DFT results

formula & symmetry & functional & result \\
\hline
orthorhombic VMnB4 & Pmmm, No. 47 & PBE & volume 7.7 Å3/atom \\
HfSnS4 & Imma & HSE06@PBE & calculated E_gap 1.17 eV \\